{"formula": "gold(111)/barium disilicate (100) interface", "xc": "r2SCAN+rVV10 with HSE06 band edges", "remark": "this method failed a lab check: a barrier's change between two metals on one substrate", "φ_Bn [eV]": 4.65, "φ_Bp [eV]": 2.03}
{"formula": "tantalum dioxide (100)/copper gallium diselenide (103) interface", "xc": "r2SCAN+rVV10 with HSE06 band edges", "remark": "this method failed a lab check: a barrier's change between two metals on one substrate", "φ_Bn [eV]": 0.591, "φ_Bp [eV]": 0.773}